An O atom (bonded to 2 Ga and 1 Zn; 3.43 Å from the defect) at an O vacancy (charge +2; the missing O was bonded to 2 Ga and 1 Zn; nearest metals Zn at 2.6 Å, Ga at 2.9 Å, Ga at 3.0 Å, Zn at 3.1 Å and Zn at 3.2 Å) in amorphous phase of In-Ga-Zn-O with 1:1:2 cation stoichiometry was studied in HSE06 on r2SCAN geometries (remark: such values missed their lab check; a learned potential made the glass; includes a lasting rearrangement of the glass), where its quadrupole coupling C_Q of ¹⁷O equals 6.51 MHz. Within HSE06 on r2SCAN geometries, an O atom (bonded to 3 In and 1 Zn; 2.89 Å from the defect) at an O vacancy (charge 0; the missing O was bonded to 2 In, 1 Ga and 1 Zn; nearest metals Zn at 1.5 Å, Ga at 1.7 Å, In at 2.2 Å, In at 2.7 Å and In at 3.2 Å) in amorphous phase of In-Ga-Zn-O with 3:2:1 cation stoichiometry (remark: such values missed their lab check; a learned potential made the glass) is found to have a quadrupole coupling C_Q of ¹⁷O of -2.04 MHz. Within HSE06 on r2SCAN geometries, an O atom (bonded to 1 Ga and 3 Zn; 2.46 Å from the defect) at interstitial H (charge -1; as H on metal; nearest metals Zn at 1.6 Å, Ga at 1.7 Å, Ga at 3.1 Å, Zn at 3.2 Å and Zn at 3.4 Å) in amorphous Ga-Zn oxide (Ga:Zn = 1:5) (remark: such values missed their lab check; a learned potential made the glass; usually not the lowest form at this charge) is found to have a quadrupole coupling C_Q of ¹⁷O of -2.35 MHz. Within r2SCAN with semicore states, an O atom (bonded to 1 In and 2 Ga at 1.91 to 2.15 Å) in amorphous indium-gallium oxide (1:2 In:Ga) (pristine, quenched model 5) (remark: such values missed their lab check; a learned potential made the glass) is found to have a quadrupole coupling C_Q of ¹⁷O of 3.40 MHz. An O atom (bonded to 3 Ga at 1.88 to 1.94 Å) in amorphous Ga-Zn oxide (Ga:Zn = 5:1) (defect-free, quenched sample 3) was studied in LAK on r2SCAN geometries (remark: such values missed their lab check; a learned potential made the glass), where its quadrupole coupling C_Q of ¹⁷O equals 5.10 MHz. An O atom (of a hydroxyl; neighbours Ga at 1.90 Å (which has 5 O), In at 2.22 Å (6 O), In at 2.54 Å (4 O); H at 0.977 Å; 0.98 Å from the defect) at interstitial H (charge -1; as a hydroxyl; nearest metals Ga at 2.3 Å, In at 2.7 Å, In at 2.8 Å, In at 3.1 Å and Ga at 3.2 Å) in amorphous phase of In-Ga-Zn-O with 2:3:1 cation stoichiometry was studied in LAK on r2SCAN geometries (remark: such values missed their lab check; a learned potential made the glass; it may ionize in a larger cell; metals trap two of the electrons, and in HSE06 such forms are almost never as stable as charge +1), where its quadrupole coupling C_Q of ¹⁷O equals -6.47 MHz and its field-gradient asymmetry η equals 0.50. An O atom (bonded to 1 In and 2 Ga at 1.80 to 2.34 Å) in amorphous indium-gallium oxide (1:5 In:Ga) (pristine, quenched model 3) was studied in LAK on r2SCAN geometries (remark: such values missed their lab check; a learned potential made the glass), where its quadrupole coupling C_Q of ¹⁷O equals 5.76 MHz. An O atom (bonded to 2 In and 1 Ga; 3.38 Å from the defect) at an O vacancy (charge +2; the missing O was bonded to 2 In and 1 Zn; nearest metals Zn at 1.9 Å, In at 1.9 Å, In at 2.3 Å, In at 3.1 Å and In at 3.2 Å) in amorphous phase of In-Ga-Zn-O with 4:1:1 cation stoichiometry was studied in HSE06 on r2SCAN geometries (remark: such values missed their lab check; a learned potential made the glass), where its quadrupole coupling C_Q of ¹⁷O equals 5.57 MHz. An O atom (neighbours Ga at 1.87 Å (which has 4 O), In at 2.15 Å (6 O), In at 2.16 Å (4 O); 2.44 Å from the defect) at interstitial H (charge -1; as H on metal; nearest metals Ga at 1.8 Å, In at 1.9 Å, Ga at 2.6 Å, In at 2.8 Å and Zn at 3.5 Å) in amorphous phase of InGaZnO₄ (3 K/ps quench) was studied in HSE06 on r2SCAN geometries (remark: such values missed their lab check; a learned potential made the glass; usually not the lowest form at this charge; includes a lasting rearrangement of the glass), where its quadrupole coupling C_Q of ¹⁷O equals 3.95 MHz and its field-gradient asymmetry η equals 0.68. Within LAK on r2SCAN geometries, an O atom (bonded to 2 In and 2 Zn at 1.99 to 2.11 Å) in amorphous indium-zinc oxide (1:2 In:Zn) (pristine, quenched model 6) (remark: such values missed their lab check; a learned potential made the glass; the sign means little, as η is near 1) is found to have a quadrupole coupling C_Q of ¹⁷O of 2.46 MHz. Within HSE06 on r2SCAN geometries, an O atom (bonded to 2 In and 2 Zn; to 2 In and 1 Zn without the defect; 2.86 Å from the defect) at an O vacancy holding one H (charge -1; as H on metal; the missing O was bonded to 1 In, 1 Ga and 2 Zn; nearest metals Ga at 2.0 Å, Zn at 2.1 Å, Zn at 2.1 Å, In at 2.5 Å and Ga at 3.3 Å) in amorphous phase of In-Ga-Zn-O with 3:1:2 cation stoichiometry (remark: such values missed their lab check; a learned potential made the glass; it may ionize in a larger cell; metals trap two of the electrons, and in HSE06 such forms are almost never as stable as charge +1) is found to have a quadrupole coupling C_Q of ¹⁷O of 2.48 MHz. An O atom (bonded to 1 In and 2 Ga; 2.88 Å from the defect) at an O vacancy holding one H (charge +1; as H on metal; the missing O was bonded to 1 Ga and 3 Zn; nearest metals Zn at 1.8 Å, Zn at 2.0 Å, Zn at 2.3 Å, Ga at 2.9 Å and Zn at 3.4 Å) in amorphous In-Ga-Zn oxide (In:Ga:Zn = 2:1:3) was studied in HSE06 on r2SCAN geometries (remark: such values missed their lab check; a learned potential made the glass), where its quadrupole coupling C_Q of ¹⁷O equals 5.74 MHz. Within HSE06 on r2SCAN geometries, an O atom (bonded to 2 Ga and 1 Zn; 2.84 Å from the defect) at an O vacancy with one H 2.2 Å away (charge -1; as H on metal; the missing O was bonded to 2 Ga and 2 Zn; the metals nearest to the vacant site are Ga at 1.4 Å, Ga at 1.6 Å, Zn at 2.1 Å, Zn at 2.6 Å and Zn at 2.7 Å) in amorphous gallium-zinc oxide (1:1 Ga:Zn) (remark: such values missed their lab check; a learned potential made the glass; metals trap two of the electrons) is found to have a quadrupole coupling C_Q of ¹⁷O of 5.41 MHz. Within LAK on r2SCAN geometries, an O atom (bonded to 2 In and 1 Ga; 3.89 Å from the defect) at two interstitial H from a split H2 (charge 0; as one H on metal and a hydroxyl; the metals nearest to either H are In at 1.8 Å, Ga at 2.3 Å, In at 2.7 Å, In at 2.7 Å and In at 2.8 Å) in amorphous indium-gallium oxide (1:1 In:Ga) (remark: such values missed their lab check; a learned potential made the glass) is found to have a quadrupole coupling C_Q of ¹⁷O of 4.14 MHz. An O atom (bonded to 3 In and 1 Ga; 3.47 Å from the defect) at an O vacancy with one H 2.6 Å away (charge -1; as H on metal; the missing O was bonded to 3 In; the metals nearest to the vacant site are In at 1.7 Å, In at 1.8 Å, In at 2.3 Å, In at 3.1 Å and Ga at 3.4 Å) in amorphous phase of In-Ga-Zn-O with 2:1:1 cation stoichiometry was studied in DFT (r2SCAN) (remark: such values missed their lab check; a learned potential made the glass; it may ionize in a larger cell; metals trap two of the electrons, and in HSE06 such forms are almost never as stable as charge +1), where its quadrupole coupling C_Q of ¹⁷O equals -1.33 MHz and its field-gradient asymmetry η equals 0.15. Within r2SCAN with semicore states, an O atom (bonded to 2 In and 1 Zn at 1.89 to 2.12 Å) in amorphous phase of In-Ga-Zn-O with 5:1:3 cation stoichiometry (pristine, quenched model 5) (remark: such values missed their lab check; a learned potential made the glass) is found to have a quadrupole coupling C_Q of ¹⁷O of 4.27 MHz.